Simulation summary

ordered Ta0.6Nb0.4C (#12), +1% biaxial strain in the (001) plane; DFT-PBEsol; density of states within about 0.2 eV of the Fermi level: 0.333 states/eV per atom; energy relative to the unstrained cell: 4.777 meV/atom; mean in-plane stress, positive in tension: 6.997 GPa
TiMo3N4 (P-3m1), +2% biaxial strain in the (0001) plane; DFT (LDA); density of states within about 0.2 eV of the Fermi level: 0.426 states/eV per atom; energy relative to the unstrained cell: 15.87 meV/atom; mean in-plane stress, positive in tension: 13.34 GPa